Relaxed structures from a DFT study of C on Al's site at the threading edge (a-type) dislocation in AlN (P63mc)

They can include metastable forms and reference structures, such as a clean host or a free molecule. Learned potentials proposed many of the starting structures, and made any amorphous part.

The defect in the dipole's cell (Al339CN340, charge +1), relaxed in r2SCAN:
680
Lattice="26.4386 0 -0.0002 1.6211 26.9622 -0.0001 0 0 9.9566" pbc="T T T"
Al 19.196 16.205 0.012
Al 22.089 16.187 0.009
Al 23.138 19.248 0.011
Al 18.133 19.278 0.013
C 20.64 18.273 0.081
N 20.643 18.544 1.358
N 6.068 8.892 1.84
N 8.92 9.114 1.82
N 15.742 0.235 1.903
N 19.007 0.153 1.901
N 22.264 0.179 1.9
N 25.567 0.313 1.897
N 12.42 0.418 1.899
N 2.444 0.475 1.897
N 5.77 0.638 1.9
N 9.079 0.666 1.905
N 17.421 2.843 1.897
N 20.636 2.813 1.895
N 23.864 2.865 1.895
N 0.694 2.992 1.895
N 14.174 2.956 1.9
N 4.003 3.163 1.898
N 10.851 3.164 1.892
N 7.381 3.373 1.909
N 19.075 5.494 1.89
N 22.225 5.495 1.89
N 15.934 5.573 1.892
N 25.394 5.576 1.891
N 2.151 5.729 1.894
N 12.786 5.728 1.883
N 5.378 5.961 1.9
N 8.537 6.45 1.886
N 17.608 8.232 1.883
N 20.652 8.18 1.882
N 23.702 8.226 1.882
N 14.597 8.373 1.884
N 26.725 8.365 1.88
N 3.243 8.579 1.874
N 11.643 8.557 1.877
N 19.158 10.902 1.876
N 22.145 10.895 1.875
N 16.198 11.041 1.878
N 25.111 11.025 1.876
N 1.597 11.247 1.876
N 13.279 11.256 1.88
N 4.491 11.497 1.865
N 10.438 11.596 1.86
N 7.417 11.687 1.85
N 20.647 13.56 1.868
N 17.709 13.686 1.872
N 23.59 13.664 1.869
N 14.817 13.947 1.882
N 26.487 13.921 1.879
N 2.967 14.143 1.874
N 11.922 14.203 1.874
N 5.919 14.311 1.867
N 8.934 14.326 1.868
N 22.097 16.231 1.856
N 19.193 16.253 1.861
N 16.362 16.624 1.887
N 24.929 16.586 1.884
N 1.424 16.798 1.879
N 13.438 16.849 1.88
N 4.399 16.954 1.876
N 7.424 17.017 1.875
N 10.452 16.981 1.876
N 18.034 19.285 1.885
N 23.244 19.254 1.884
N 26.192 19.429 1.874
N 15.084 19.484 1.877
N 2.787 19.576 1.881
N 12.051 19.621 1.882
N 5.872 19.669 1.882
N 8.97 19.685 1.882
N 20.616 21.666 1.932
N 24.105 21.937 1.905
N 17.133 21.985 1.906
N 27.406 22.117 1.896
N 13.839 22.194 1.898
N 4.208 22.257 1.892
N 7.419 22.332 1.891
N 10.619 22.31 1.893
N 22.269 24.439 1.91
N 18.967 24.467 1.911
N 25.612 24.607 1.901
N 15.621 24.683 1.903
N 2.488 24.776 1.896
N 5.779 24.921 1.896
N 12.304 24.893 1.9
N 9.045 24.98 1.898
Al 19.209 18.007 2.409
Al 22.069 17.979 2.407
Al 15.78 2.044 2.478
Al 19.022 1.963 2.477
Al 22.258 1.986 2.476
Al 25.526 2.107 2.477
Al 12.493 2.2 2.484
Al 2.384 2.268 2.476
Al 5.726 2.45 2.474
Al 9.079 2.499 2.478
Al 17.484 4.643 2.48
Al 20.649 4.611 2.478
Al 23.828 4.661 2.477
Al 0.593 4.783 2.477
Al 14.332 4.752 2.485
Al 3.832 4.955 2.474
Al 7.166 5.205 2.469
Al 19.114 7.286 2.481
Al 22.191 7.287 2.48
Al 16.056 7.368 2.483
Al 25.261 7.368 2.48
Al 1.852 7.518 2.48
Al 13.04 7.52 2.49
Al 4.802 7.724 2.476
Al 10.038 7.806 2.488
Al 7.568 8.06 2.452
Al 17.639 10.017 2.481
Al 20.65 9.961 2.48
Al 23.666 10.009 2.48
Al 14.669 10.168 2.481
Al 26.644 10.157 2.478
Al 3.134 10.374 2.473
Al 11.733 10.386 2.471
Al 6.016 10.647 2.469
Al 8.901 10.8 2.467
Al 19.146 12.668 2.481
Al 22.146 12.661 2.48
Al 16.189 12.823 2.48
Al 25.111 12.804 2.479
Al 1.582 13.043 2.475
Al 13.282 13.063 2.475
Al 4.493 13.273 2.473
Al 7.427 13.431 2.474
Al 10.397 13.351 2.477
Al 20.64 15.297 2.492
Al 17.676 15.444 2.493
Al 23.61 15.418 2.491
Al 14.816 15.748 2.479
Al 26.475 15.716 2.478
Al 2.961 15.929 2.476
Al 11.906 15.981 2.479
Al 5.926 16.08 2.476
Al 8.928 16.097 2.476
Al 16.464 18.427 2.482
Al 24.811 18.383 2.479
Al 1.323 18.588 2.474
Al 13.519 18.637 2.476
Al 4.355 18.736 2.474
Al 7.424 18.797 2.474
Al 10.49 18.763 2.475
Al 18.706 20.998 2.473
Al 22.533 20.96 2.474
Al 25.837 21.194 2.467
Al 15.405 21.254 2.469
Al 2.633 21.355 2.471
Al 12.189 21.404 2.473
Al 5.832 21.454 2.472
Al 9.009 21.471 2.473
Al 20.616 23.556 2.462
Al 23.99 23.728 2.474
Al 17.238 23.779 2.475
Al 27.315 23.902 2.474
Al 4.165 24.046 2.473
Al 13.913 23.988 2.474
Al 7.42 24.126 2.474
Al 10.652 24.105 2.474
Al 18.986 26.299 2.476
Al 22.258 26.269 2.475
Al 25.568 26.404 2.476
Al 15.666 26.483 2.477
Al 2.443 26.566 2.475
Al 5.757 26.719 2.473
Al 12.323 26.701 2.475
Al 9.048 26.788 2.473
Al 11.317 4.815 2.578
N 7.519 8.027 4.315
N 6.013 10.63 4.342
N 8.892 10.778 4.321
N 7.429 13.416 4.348
N 19.246 18.033 4.261
N 22.045 17.992 4.257
N 19.022 1.98 4.386
N 22.259 2.007 4.384
N 15.777 2.067 4.388
N 25.524 2.131 4.383
N 12.48 2.24 4.39
N 2.381 2.294 4.385
N 5.726 2.477 4.393
N 9.083 2.53 4.399
N 20.649 4.622 4.379
N 17.486 4.652 4.38
N 23.825 4.675 4.378
N 0.585 4.797 4.378
N 14.324 4.768 4.381
N 11.188 4.928 4.356
N 3.818 4.966 4.381
N 7.149 5.208 4.39
N 19.115 7.287 4.372
N 22.188 7.29 4.371
N 16.061 7.363 4.373
N 25.252 7.366 4.369
N 1.831 7.505 4.366
N 13.056 7.504 4.369
N 4.764 7.697 4.357
N 10.071 7.72 4.364
N 17.635 10.011 4.368
N 20.649 9.96 4.367
N 23.667 10.005 4.367
N 26.647 10.144 4.366
N 14.665 10.153 4.368
N 3.136 10.353 4.362
N 11.727 10.355 4.369
N 19.143 12.669 4.364
N 22.146 12.662 4.363
N 16.182 12.814 4.367
N 25.117 12.794 4.365
N 1.593 13.021 4.366
N 13.269 13.039 4.369
N 4.502 13.257 4.358
N 10.383 13.33 4.354
N 20.639 15.312 4.362
N 23.604 15.421 4.367
N 17.684 15.452 4.37
N 14.809 15.725 4.37
N 26.483 15.692 4.366
N 2.968 15.914 4.366
N 11.897 15.964 4.365
N 5.931 16.071 4.361
N 8.925 16.087 4.361
N 24.813 18.349 4.365
N 16.468 18.398 4.371
N 1.321 18.577 4.372
N 13.523 18.625 4.373
N 4.355 18.733 4.371
N 7.425 18.797 4.371
N 10.492 18.76 4.372
N 22.458 20.912 4.423
N 18.762 20.968 4.42
N 25.81 21.194 4.395
N 15.426 21.256 4.395
N 2.623 21.366 4.385
N 12.199 21.412 4.385
N 5.83 21.465 4.38
N 9.013 21.481 4.38
N 20.611 23.597 4.39
N 23.978 23.74 4.392
N 17.244 23.797 4.394
N 27.309 23.923 4.387
N 13.915 24.009 4.39
N 4.165 24.069 4.385
N 7.423 24.145 4.384
N 10.654 24.123 4.385
N 18.98 26.324 4.392
N 22.26 26.293 4.391
N 25.566 26.428 4.387
N 15.663 26.511 4.39
N 2.442 26.594 4.386
N 5.76 26.746 4.388
N 12.321 26.728 4.392
N 9.049 26.812 4.389
Al 12.76 5.728 4.945
Al 5.352 5.968 4.943
Al 8.495 6.519 4.928
Al 8.9 9.063 4.937
Al 19.007 0.182 4.966
Al 22.271 0.212 4.965
Al 15.735 0.27 4.965
Al 25.571 0.344 4.964
Al 2.446 0.506 4.963
Al 12.414 0.455 4.963
Al 5.769 0.665 4.961
Al 9.073 0.69 4.961
Al 20.639 2.832 4.964
Al 17.422 2.862 4.964
Al 23.867 2.887 4.962
Al 0.692 3.015 4.96
Al 14.172 2.98 4.957
Al 3.997 3.187 4.958
Al 10.848 3.225 4.95
Al 7.372 3.396 4.956
Al 19.077 5.5 4.964
Al 22.225 5.504 4.963
Al 15.935 5.577 4.962
Al 25.39 5.584 4.96
Al 2.138 5.735 4.954
Al 17.606 8.225 4.967
Al 20.652 8.176 4.967
Al 23.702 8.22 4.966
Al 14.595 8.361 4.968
Al 26.723 8.354 4.964
Al 11.628 8.525 4.96
Al 3.235 8.556 4.962
Al 6.06 8.867 4.95
Al 19.153 10.89 4.97
Al 22.148 10.884 4.969
Al 16.186 11.024 4.97
Al 25.122 11.008 4.968
Al 1.611 11.221 4.964
Al 13.26 11.229 4.965
Al 4.503 11.475 4.96
Al 10.411 11.561 4.961
Al 7.42 11.661 4.956
Al 20.646 13.551 4.974
Al 23.6 13.648 4.974
Al 17.698 13.672 4.975
Al 14.793 13.917 4.967
Al 26.509 13.892 4.966
Al 2.985 14.12 4.965
Al 11.897 14.176 4.966
Al 5.929 14.293 4.962
Al 8.927 14.31 4.961
Al 19.198 16.287 4.964
Al 22.094 16.259 4.965
Al 16.332 16.594 4.972
Al 24.959 16.555 4.971
Al 1.439 16.778 4.969
Al 13.421 16.827 4.971
Al 4.409 16.942 4.967
Al 7.425 17.009 4.965
Al 10.443 16.97 4.967
Al 20.661 18.815 5.021
Al 18.019 19.237 4.975
Al 23.27 19.192 4.973
Al 26.195 19.415 4.981
Al 15.08 19.47 4.982
Al 2.789 19.574 4.971
Al 12.048 19.618 4.971
Al 5.874 19.671 4.968
Al 8.969 19.687 4.968
Al 20.594 21.811 5.016
Al 17.126 22.014 4.986
Al 24.104 21.962 4.989
Al 27.405 22.139 4.971
Al 13.836 22.213 4.971
Al 4.209 22.276 4.968
Al 7.42 22.347 4.966
Al 10.617 22.325 4.967
Al 18.957 24.517 4.969
Al 22.274 24.486 4.969
Al 25.615 24.639 4.969
Al 15.613 24.716 4.969
Al 2.491 24.806 4.967
Al 5.781 24.946 4.965
Al 12.297 24.918 4.966
Al 9.044 25.001 4.964
N 6.068 8.891 6.818
N 8.92 9.114 6.798
N 4.491 11.496 6.843
N 10.438 11.595 6.839
N 7.417 11.687 6.829
N 20.648 13.581 6.847
N 5.919 14.311 6.845
N 8.934 14.326 6.846
N 19.207 16.335 6.842
N 22.087 16.307 6.841
N 20.658 19.004 6.771
N 15.739 0.242 6.881
N 19.007 0.159 6.88
N 22.266 0.185 6.879
N 25.566 0.312 6.875
N 12.42 0.419 6.878
N 2.444 0.475 6.875
N 5.77 0.638 6.879
N 9.079 0.666 6.884
N 17.42 2.846 6.875
N 20.636 2.815 6.873
N 23.865 2.866 6.873
N 0.694 2.992 6.873
N 14.173 2.958 6.879
N 4.002 3.163 6.876
N 10.851 3.165 6.87
N 7.381 3.373 6.887
N 19.075 5.495 6.869
N 22.225 5.497 6.868
N 15.934 5.574 6.87
N 25.394 5.577 6.869
N 2.15 5.73 6.872
N 12.785 5.729 6.861
N 5.378 5.96 6.879
N 8.537 6.45 6.865
N 17.609 8.235 6.862
N 20.652 8.182 6.861
N 23.701 8.228 6.86
N 14.598 8.375 6.863
N 26.724 8.367 6.859
N 3.243 8.578 6.852
N 11.643 8.557 6.856
N 19.16 10.909 6.854
N 22.144 10.902 6.854
N 16.201 11.047 6.858
N 25.109 11.029 6.855
N 1.597 11.246 6.855
N 13.278 11.255 6.858
N 17.717 13.703 6.854
N 23.584 13.678 6.852
N 14.815 13.945 6.86
N 26.489 13.918 6.857
N 2.968 14.142 6.852
N 11.922 14.202 6.852
N 16.347 16.62 6.861
N 24.946 16.579 6.858
N 1.429 16.796 6.857
N 13.435 16.847 6.858
N 4.401 16.954 6.854
N 7.424 17.017 6.853
N 10.451 16.981 6.855
N 23.299 19.216 6.86
N 17.993 19.257 6.864
N 26.206 19.424 6.868
N 15.073 19.48 6.869
N 2.791 19.575 6.862
N 12.047 19.62 6.864
N 5.873 19.669 6.861
N 8.969 19.685 6.862
N 20.6 21.784 6.91
N 24.09 21.926 6.885
N 17.14 21.981 6.886
N 27.403 22.116 6.874
N 13.841 22.193 6.876
N 4.207 22.257 6.87
N 7.419 22.332 6.87
N 10.619 22.31 6.872
N 18.963 24.489 6.889
N 22.27 24.458 6.888
N 25.608 24.604 6.879
N 15.622 24.683 6.881
N 2.486 24.775 6.875
N 5.779 24.921 6.874
N 12.304 24.893 6.878
N 9.045 24.98 6.876
Al 7.166 5.205 7.448
Al 7.568 8.059 7.43
Al 11.733 10.385 7.45
Al 6.016 10.647 7.447
Al 8.901 10.799 7.445
Al 20.64 15.331 7.443
Al 23.597 15.446 7.444
Al 17.693 15.476 7.444
Al 19.283 18.09 7.433
Al 22.008 18.055 7.433
Al 22.47 20.909 7.42
Al 18.749 20.968 7.43
Al 25.827 21.189 7.446
Al 15.412 21.251 7.449
Al 15.779 2.047 7.457
Al 19.022 1.966 7.456
Al 22.259 1.99 7.455
Al 25.525 2.107 7.455
Al 12.493 2.201 7.462
Al 2.384 2.268 7.454
Al 5.726 2.45 7.453
Al 9.079 2.499 7.456
Al 17.484 4.644 7.458
Al 20.649 4.613 7.456
Al 23.828 4.662 7.456
Al 0.593 4.784 7.455
Al 14.332 4.753 7.463
Al 3.832 4.955 7.453
Al 19.114 7.288 7.459
Al 22.191 7.289 7.458
Al 16.057 7.37 7.461
Al 25.26 7.37 7.458
Al 1.851 7.518 7.458
Al 13.041 7.521 7.468
Al 4.802 7.724 7.455
Al 10.038 7.806 7.466
Al 17.64 10.021 7.459
Al 20.65 9.965 7.458
Al 23.664 10.013 7.457
Al 14.671 10.17 7.459
Al 26.642 10.159 7.456
Al 3.134 10.373 7.452
Al 19.15 12.679 7.457
Al 22.143 12.671 7.456
Al 16.194 12.832 7.456
Al 25.107 12.812 7.455
Al 1.583 13.041 7.453
Al 13.282 13.062 7.453
Al 4.494 13.272 7.451
Al 10.397 13.35 7.455
Al 7.427 13.43 7.452
Al 14.815 15.745 7.458
Al 26.479 15.711 7.457
Al 2.963 15.927 7.454
Al 11.904 15.979 7.456
Al 5.927 16.08 7.454
Al 8.928 16.096 7.455
Al 16.462 18.414 7.463
Al 24.819 18.366 7.464
Al 1.329 18.584 7.457
Al 13.515 18.634 7.459
Al 4.358 18.735 7.454
Al 7.424 18.797 7.454
Al 10.488 18.763 7.455
Al 2.631 21.355 7.45
Al 12.19 21.404 7.452
Al 5.831 21.454 7.451
Al 9.009 21.471 7.452
Al 20.612 23.597 7.471
Al 23.981 23.72 7.453
Al 17.244 23.777 7.455
Al 27.312 23.9 7.453
Al 4.165 24.046 7.452
Al 13.914 23.987 7.454
Al 7.42 24.126 7.452
Al 10.652 24.104 7.453
Al 18.982 26.309 7.457
Al 22.261 26.279 7.456
Al 25.566 26.403 7.455
Al 15.666 26.483 7.456
Al 2.442 26.565 7.454
Al 5.757 26.719 7.452
Al 12.324 26.7 7.453
Al 9.048 26.788 7.452
Al 11.317 4.815 7.556
N 11.188 4.927 9.334
N 22.189 7.289 9.35
N 25.253 7.366 9.348
N 1.831 7.505 9.344
N 13.056 7.503 9.347
N 4.764 7.697 9.336
N 10.071 7.72 9.342
N 7.519 8.027 9.293
N 17.633 10.009 9.346
N 20.649 9.959 9.345
N 23.668 10.004 9.344
N 26.647 10.145 9.343
N 14.664 10.153 9.346
N 3.136 10.354 9.341
N 11.727 10.356 9.348
N 6.013 10.631 9.321
N 8.892 10.778 9.3
N 19.139 12.663 9.34
N 22.149 12.656 9.34
N 16.179 12.814 9.343
N 25.118 12.796 9.341
N 1.591 13.024 9.344
N 13.27 13.042 9.348
N 4.501 13.258 9.336
N 10.384 13.331 9.332
N 7.429 13.417 9.326
N 20.637 15.289 9.323
N 23.597 15.427 9.325
N 17.685 15.453 9.327
N 26.467 15.7 9.349
N 2.961 15.916 9.345
N 11.902 15.965 9.344
N 5.929 16.072 9.34
N 8.927 16.088 9.34
N 7.424 18.797 9.35
N 19.022 1.979 9.365
N 22.259 2.005 9.364
N 15.777 2.065 9.367
N 25.525 2.131 9.361
N 12.48 2.239 9.368
N 2.381 2.294 9.363
N 5.726 2.477 9.371
N 9.083 2.529 9.378
N 20.649 4.622 9.357
N 17.486 4.652 9.359
N 23.825 4.674 9.357
N 0.585 4.797 9.357
N 14.324 4.767 9.36
N 3.818 4.966 9.359
N 7.149 5.208 9.368
N 19.115 7.287 9.351
N 16.061 7.362 9.351
N 14.821 15.731 9.352
N 19.439 18.035 9.367
N 21.835 18.008 9.366
N 16.57 18.399 9.359
N 24.699 18.355 9.358
N 1.286 18.575 9.355
N 13.554 18.623 9.355
N 4.345 18.733 9.351
N 10.501 18.76 9.351
N 18.751 20.989 9.375
N 22.481 20.95 9.37
N 25.806 21.195 9.37
N 15.432 21.255 9.372
N 2.619 21.364 9.362
N 12.202 21.41 9.363
N 5.829 21.464 9.359
N 9.014 21.48 9.359
N 20.613 23.573 9.401
N 23.982 23.747 9.37
N 17.243 23.799 9.372
N 27.308 23.922 9.366
N 13.916 24.006 9.369
N 4.164 24.067 9.363
N 7.423 24.144 9.363
N 10.655 24.121 9.364
N 18.982 26.318 9.374
N 22.259 26.288 9.373
N 25.567 26.429 9.366
N 15.663 26.51 9.369
N 2.442 26.593 9.364
N 5.76 26.746 9.366
N 12.322 26.727 9.37
N 9.049 26.811 9.368
Al 19.007 0.179 9.944
Al 22.27 0.209 9.943
Al 15.736 0.266 9.943
Al 25.571 0.344 9.942
Al 2.446 0.506 9.941
Al 12.414 0.455 9.941
Al 5.77 0.664 9.939
Al 9.074 0.689 9.939
Al 20.639 2.831 9.942
Al 17.422 2.861 9.942
Al 23.867 2.886 9.94
Al 0.693 3.015 9.939
Al 14.172 2.978 9.936
Al 3.997 3.187 9.936
Al 10.848 3.225 9.929
Al 7.372 3.395 9.934
Al 19.077 5.5 9.942
Al 22.225 5.503 9.941
Al 15.935 5.576 9.94
Al 25.39 5.584 9.938
Al 2.138 5.736 9.932
Al 12.76 5.728 9.923
Al 5.351 5.968 9.922
Al 8.495 6.52 9.907
Al 17.606 8.224 9.946
Al 20.652 8.174 9.945
Al 23.703 8.219 9.944
Al 14.595 8.361 9.946
Al 26.723 8.354 9.942
Al 11.628 8.526 9.938
Al 3.235 8.557 9.941
Al 6.06 8.868 9.928
Al 8.9 9.064 9.915
Al 19.151 10.885 9.948
Al 22.15 10.879 9.948
Al 16.185 11.023 9.947
Al 25.122 11.008 9.945
Al 1.61 11.223 9.942
Al 13.261 11.23 9.943
Al 4.502 11.476 9.938
Al 10.411 11.562 9.939
Al 7.42 11.661 9.935
Al 23.602 13.644 9.947
Al 17.694 13.665 9.947
Al 14.794 13.919 9.946
Al 26.506 13.895 9.945
Al 2.984 14.121 9.943
Al 11.898 14.176 9.945
Al 5.929 14.294 9.941
Al 8.927 14.31 9.94
Al 1.43 16.778 9.949
Al 4.405 16.942 9.946
Al 7.424 17.009 9.944
Al 10.446 16.969 9.946
Al 26.14 19.411 9.946
Al 15.13 19.464 9.947
Al 2.771 19.572 9.948
Al 12.065 19.616 9.948
Al 5.869 19.67 9.946
Al 8.973 19.686 9.946
Al 20.615 21.712 9.949
Al 17.14 22.008 9.941
Al 24.094 21.959 9.937
Al 27.401 22.134 9.947
Al 13.842 22.207 9.947
Al 4.207 22.274 9.945
Al 7.42 22.346 9.944
Al 10.62 22.323 9.945
Al 18.962 24.503 9.948
Al 22.273 24.475 9.947
Al 25.615 24.639 9.945
Al 15.616 24.715 9.945
Al 2.49 24.805 9.944
Al 5.781 24.945 9.943
Al 12.298 24.916 9.944
Al 9.044 25 9.942
Al 20.646 13.53 9.95
Al 16.349 16.598 9.954
Al 24.938 16.563 9.953
Al 13.428 16.826 9.95
